First-principles data

Ta5In (Cmmm, #65) by r²SCAN -> volume per atom 18 Å³/atom
Ti8VSb2 (Immm, #71) by r²SCAN -> volume per atom 18 Å³/atom
YZrZn10 (Pmmm, #47) by r²SCAN -> volume per atom 16 Å³/atom
V5Fe2 (C2/m, #12) by r²SCAN -> volume per atom 13 Å³/atom
K4La3BiO8 (R-3m, #166) by r²SCAN -> volume per atom 18 Å³/atom
Al2SiO (I-42d, #122) by r²SCAN -> volume per atom 15 Å³/atom
RhPtZnIn (F-43m, #216) by r²SCAN -> volume per atom 15 Å³/atom
Mo3Mn3B4 (Amm2, #38) by r²SCAN -> volume per atom 10 Å³/atom
CaGa2As2 (P2/m, #10) by r²SCAN -> volume per atom 23 Å³/atom
EuAg2SiSe4 (I222, #23) by r2SCAN+rVV10 -> volume per atom 24 Å³/atom
Sr4CmTi5O15 (C2/m) by r2SCAN+U -> volume per atom 12 Å³/atom
KMnNpCl6 (P-31c, #163) by r2SCAN+U+rVV10 -> volume per atom 30 Å³/atom
Mg3Rh2AgIn3 (P-62m, #189) by r²SCAN -> volume per atom 18 Å³/atom
La2CuGa3Al4 (P-4m2, #115) by r²SCAN -> volume per atom 20 Å³/atom
KBaLaF6 (P-6, #174) by r²SCAN -> volume per atom 16 Å³/atom
Ir3ZnAl2 (P4/mmm, #123) by r²SCAN -> volume per atom 13 Å³/atom